Task: estimate the LDA result for Mg₆S₂Se₃Te [P3m1].
Answer: softest optical mode frequency at q = 0 (negative if unstable) 27.07 cm-1, ε∞ (isotropic average) 4.832 and isotropically averaged refractive index n(λ → ∞) 2.198